Computed values

Within hybrid DFT (HSE06), the Al_Ti-F_O complex in rutile titanium dioxide (#136) (charge -1, spin 1/2, about C1 symmetry, nucleus: Ti with 6 O at 1.92 to 2.00 Å, 3.57 Å from the atom with the most spin, mean of 2 alike) (remark: hardly checked against measurements for such a metal; much of the isotropic part may be the PAW potential's error; the orbital term is left out, and may be large) is found to have an isotropic ⁴⁷Ti hyperfine coupling a of -2.48 MHz.